[rev-vdW-DF2] IBr2Cl (P21/m): formation enthalpy = -0.12 eV per atom
[DFT (r2SCAN)] calcium indium phosphide CaIn6P6 (R-3m, No. 166), no spin: formation enthalpy = -0.49 eV per atom